Relaxed structures from a DFT study of these cases:
- rutile TiO2 with 2 In for Ti and 2 interstitial H in 8 formula units; lowest arrangement found, stress-free
- anatase TiO2 with 2 In for Ti and 2 interstitial H in 8 formula units; lowest arrangement found, stress-free

They can include metastable forms, forms that only their symmetry keeps from distorting, and reference structures, such as a clean host or a free molecule. Many lattices were held, and may come from another functional. Learned potentials proposed many of the starting structures, and made any amorphous part.

A crystal, started in the rutile structure (InTi3HO8), relaxed in PBEsol with the lattice free:
{"group": "Pm", "cell": {"a": 4.564, "b": 6.094, "c": 4.835, "beta": 92.89}, "sites": [["H", "1a", 0.0837, 0, 0.5489], ["In", "1b", 0.0131, 0.5, 0.9945], ["O", "1a", 0.2672, 0, 0.6696], ["O", "1a", 0.7291, 0, 0.3345], ["O", "1b", 0.3114, 0.5, 0.6629], ["O", "1b", 0.7068, 0.5, 0.3337], ["O", "2c", 0.2261, 0.2264, 0.1938], ["O", "2c", 0.7789, 0.2254, 0.8125], ["Ti", "1a", 0.9794, 0, 0.0391], ["Ti", "2c", 0.5145, 0.2617, 0.5007]]}

A crystal, started in the rutile structure (InTi3HO8), relaxed in r2SCAN+rVV10 with the lattice free:
{"group": "Pm", "cell": {"a": 4.564, "b": 6.11, "c": 4.818, "beta": 92.85}, "sites": [["H", "1a", 0.0892, 0, 0.5521], ["In", "1b", 0.0135, 0.5, 0.9943], ["O", "1a", 0.2686, 0, 0.6723], ["O", "1a", 0.7263, 0, 0.3323], ["O", "1b", 0.3115, 0.5, 0.6633], ["O", "1b", 0.7068, 0.5, 0.3323], ["O", "2c", 0.2244, 0.2269, 0.1947], ["O", "2c", 0.7794, 0.2263, 0.8124], ["Ti", "1a", 0.978, 0, 0.0377], ["Ti", "2c", 0.5143, 0.2618, 0.4995]]}

A crystal, started in the rutile structure (InTi3HO8), relaxed in LDA with the lattice free:
{"group": "Pm", "cell": {"a": 4.494, "b": 6.044, "c": 4.798, "beta": 92.57}, "sites": [["H", "1a", 0.0731, 0, 0.5439], ["In", "1b", 0.0129, 0.5, 0.9961], ["O", "1a", 0.2608, 0, 0.6666], ["O", "1a", 0.7362, 0, 0.3406], ["O", "1b", 0.3069, 0.5, 0.6611], ["O", "1b", 0.7128, 0.5, 0.3375], ["O", "2c", 0.2324, 0.2263, 0.1908], ["O", "2c", 0.7755, 0.2254, 0.8168], ["Ti", "1a", 0.9832, 0, 0.0347], ["Ti", "2c", 0.5142, 0.2608, 0.5008]]}
